r2SCAN+rVV10 gives tetragonal HfO2:La,W (P42/nmc, 12.5% La and 6.25% W relative to all cations) (stress-free, one quasi-random Hf26La4W2O64 cell) (remark: not checked against measurements; the tetragonal cell is distorted, and is tetragonal only on average) a mean optical permittivity of 4.76.
DD-PBE0 on HSE06 geometries gives N on O's site in wurtzite ZnO in P63mc (charge 0, spin 1/2, about Cs symmetry, nucleus: Zn with 3 O at 1.95 to 1.99 Å and 1 N at 1.98 Å, 1.98 Å from the atom with the most spin, mean of 2 alike) (remark: its structure isn't quite that of the measured centre; the isotropic part lacks core polarization) an isotropic ⁶⁷Zn hyperfine coupling a of -4.20 MHz and an axial ⁶⁷Zn hyperfine coupling b (A∥ = a + 2b) of 5.38 MHz.